DFT results

Crystal; Method; Remark; Result
MoOCl₃_ads on molybdenum (321); rev-vdW-DF2; some starts fell apart, so it may be short-lived; "shortest bond from adsorbate Mo to surface Mo 2.60 Å; shortest bond from adsorbate Cl to surface Mo 2.52 Å; shortest bond from adsorbate O to surface Mo 1.97 Å; longest Mo-Cl bond length within the adsorbate 2.65 Å; Mo-O bond length within the adsorbate 2.05 Å"
Mo(N(CH3)2)(NH) adsorbed on Mo/N-terminated β-Mo2N(001); rev-vdW-DF2; -; "shortest bond from adsorbate Mo to surface Mo 2.64 Å; shortest bond from adsorbate N to surface Mo 2.07 Å; longest Mo-N bond length within the adsorbate 2.13 Å; C-N bond length within the adsorbate 1.48 Å"